1. methyl-functionalized amorphous SiO2 (model of SiOCH) with 2.8 Si-CH3/nm² and 1.4 OH/nm², dichlorobis(cyclopentadienyl)hafnium adsorbed, 1.45 nm² cell: r2SCAN+rVV10 (remark: not checked against measurements; one patch of a glass that a learned potential made; the slab may have a lower form) adsorption energy for molecular (undissociated) adsorption, negative if favorable -0.89 eV
2. amorphous Si3N4 with 4.3 NH2 and 4.3 NH per nm², carrying the product of N-H* + Mo(NMe2)4 → N-Mo(NMe2)3* + HNMe2, H2 adsorbed, 1.16 nm² cell: rev-vdW-DF2//r2SCAN+rVV10 (remark: not checked against measurements; one patch of a glass that a learned potential made; the reference surface relaxed to a lower form; the slab has a lower form) adsorption energy for molecular (undissociated) adsorption, negative if favorable -0.06 eV